Calculated properties

Task: estimate the r2SCAN result for SnZrBa2O6 (Fm-3m, No. 225) (at a pressure of 4.5 GPa).
Answer: low-frequency dielectric constant 21.9

Q: What does PBEsol give for delafossite CuYO2 (R-3m, No. 166) (+2% (11-20) biaxial strain, out-of-plane dimension fixed)?
A: The low-frequency dielectric constant is 12.1.

Q: What does r2SCAN give for LaS2 (Immm, No. 71)?
A: The low-frequency dielectric constant is 14.2.

Q: What does PBEsol give for TiBaP2O8 (P-3m1, No. 164)?
A: The low-frequency dielectric constant is 17.0.